{"formula": "BaMgSe2O6", "sg": "R-3", "xc": "r2SCAN+D3(BJ)", "heat of formation [eV per atom]": -1.94}
{"formula": "Rb2LiInBr2Cl4", "sg": "#2", "xc": "vdW-DF3-opt1", "remark": "doubtful: it includes the strain energy of another functional's geometry", "heat of formation [eV per atom]": -1.78}
{"formula": "CdHgBe5S7", "sg": "R3m", "xc": "DFT-LDA", "remark": "doubtful: it includes the strain energy of another functional's geometry", "heat of formation [eV per atom]": -0.86}
{"formula": "NaTlI2", "sg": "#160", "xc": "GGA-PBEsol", "heat of formation [eV per atom]": -1.04}